Simulation summary

La4GeBiTe2 (P2/m)
functional: r²SCAN+rVV10
mean Bader charge on lanthanum atoms: 1.56 e
mean Bader charge on germanium atoms: -1.92 e
mean Bader charge on bismuth atoms: -1.59 e
mean Bader charge on tellurium atoms: -1.36 e

Sr4IrCl3 (P2/c)
functional: r²SCAN+rVV10
mean Bader charge on strontium atoms: 1.36 e
mean Bader charge on iridium atoms: -2.65 e
mean Bader charge on chlorine atoms: -0.93 e

calcium orthostannate (Pbam)
functional: r²SCAN
mean Bader charge on calcium atoms: 1.57 e
mean Bader charge on tin atoms: 2.49 e
mean Bader charge on oxygen atoms: -1.41 e

NiCo3Te8 (R-3m)
functional: r²SCAN+rVV10
mean Bader charge on nickel atoms: 0.04 e
mean Bader charge on cobalt atoms: 0.10 e
mean Bader charge on tellurium atoms: -0.04 e

barium metavanadate (C2/m)
functional: r²SCAN
mean Bader charge on barium atoms: 1.67 e
mean Bader charge on vanadium atoms: 2.32 e
mean Bader charge on oxygen atoms: -1.05 e

Sb4O5F2 (P2_1/c)
functional: r²SCAN+rVV10
mean Bader charge on antimony atoms: 2.02 e
mean Bader charge on oxygen atoms: -1.29 e
mean Bader charge on fluorine atoms: -0.81 e

antiperovskite Na3OI
functional: r²SCAN
mean Bader charge on sodium atoms: 0.84 e
mean Bader charge on oxygen atoms: -1.62 e
mean Bader charge on iodine atoms: -0.91 e

Na3CeBi3Se8 (R-3m)
functional: r²SCAN+rVV10
mean Bader charge on sodium atoms: 0.86 e
mean Bader charge on cerium atoms: 1.84 e
mean Bader charge on bismuth atoms: 1.20 e
mean Bader charge on selenium atoms: -1.00 e

Li2HgGeO4 (I-42m)
functional: r²SCAN
mean Bader charge on lithium atoms: 0.90 e
mean Bader charge on mercury atoms: 0.99 e
mean Bader charge on germanium atoms: 2.41 e
mean Bader charge on oxygen atoms: -1.30 e

Rb6HCl2F3 (C2/m)
functional: r²SCAN+rVV10
mean Bader charge on rubidium atoms: 0.85 e
mean Bader charge on hydrogen atoms: -0.77 e
mean Bader charge on chlorine atoms: -0.84 e
mean Bader charge on fluorine atoms: -0.89 e

Fe3(SO4)4·2H2O (P2_1/c)
functional: r²SCAN+U
mean Bader charge on iron atoms: 1.93 e
mean Bader charge on hydrogen atoms: 0.64 e
mean Bader charge on sulfur atoms: 4.13 e
mean Bader charge on oxygen atoms: -1.38 e

Pd2Au2In3 (Cmmm)
functional: r²SCAN
mean Bader charge on palladium atoms: -0.58 e
mean Bader charge on gold atoms: -0.46 e
mean Bader charge on indium atoms: 0.70 e

ZnTiSb(PO4)3 (R3c)
functional: r²SCAN
mean Bader charge on zinc atoms: 1.48 e
mean Bader charge on titanium atoms: 2.42 e
mean Bader charge on antimony atoms: 2.15 e
mean Bader charge on phosphorus atoms: 3.88 e
mean Bader charge on oxygen atoms: -1.47 e

Rh3Zn2In2 (C2/m)
functional: r²SCAN
mean Bader charge on rhodium atoms: -0.66 e
mean Bader charge on zinc atoms: 0.32 e
mean Bader charge on indium atoms: 0.67 e

La4ZnAl (C2/m)
functional: r²SCAN
mean Bader charge on lanthanum atoms: 0.67 e
mean Bader charge on zinc atoms: -1.28 e
mean Bader charge on aluminum atoms: -1.40 e

La2C (Fd-3m)
functional: r²SCAN
mean Bader charge on lanthanum atoms: 1.05 e
mean Bader charge on carbon atoms: -2.01 e

Sr2Pt2GaAl (Ibam)
functional: r²SCAN
mean Bader charge on strontium atoms: 1.33 e
mean Bader charge on platinum atoms: -2.41 e
mean Bader charge on gallium atoms: 0.38 e
mean Bader charge on aluminum atoms: 1.78 e

Ta2AuC (P63/mmc)
functional: r²SCAN
mean Bader charge on tantalum atoms: 1.58 e
mean Bader charge on gold atoms: -1.09 e
mean Bader charge on carbon atoms: -2.07 e

La5Ga2Ge5 (C2/m)
functional: r²SCAN
mean Bader charge on lanthanum atoms: 1.39 e
mean Bader charge on gallium atoms: -0.47 e
mean Bader charge on germanium atoms: -1.20 e

ordered W0.25Mo0.75Te1.5Se0.5 (P3m1)
functional: r²SCAN+rVV10
mean Bader charge on tungsten atoms: 0.71 e
mean Bader charge on molybdenum atoms: 0.81 e
mean Bader charge on tellurium atoms: -0.33 e
mean Bader charge on selenium atoms: -0.57 e

ordered Sc2RhIn0.5Ga0.5 (R-3m)
functional: r²SCAN
mean Bader charge on scandium atoms: 1.52 e
mean Bader charge on rhodium atoms: -1.94 e
mean Bader charge on indium atoms: -0.98 e
mean Bader charge on gallium atoms: -1.23 e

Li2ZnGe (P6_3/mmc)
functional: r²SCAN
mean Bader charge on lithium atoms: 0.86 e
mean Bader charge on zinc atoms: -0.12 e
mean Bader charge on germanium atoms: -1.60 e

Pd5Pt (C2/m)
functional: r²SCAN
mean Bader charge on palladium atoms: 0.04 e
mean Bader charge on platinum atoms: -0.21 e

Ba5Y2Al2ZrO13 (P6_3/mmc)
functional: r²SCAN
mean Bader charge on barium atoms: 1.57 e
mean Bader charge on yttrium atoms: 2.21 e
mean Bader charge on aluminum atoms: 2.55 e
mean Bader charge on zirconium atoms: 2.61 e
mean Bader charge on oxygen atoms: -1.54 e